Calculated properties

LDA predicts that In-substituted polar orthorhombic HfO2 with In on 6.25% of cation sites and 1.56% of the O sites vacant to compensate it (stress-free, one quasi-random Hf30In2O63 cell, lowest unconstrained path found for polarization reversal in 32 formula units) (remark: not checked against measurements) has a switching barrier of 53.1 meV per formula unit.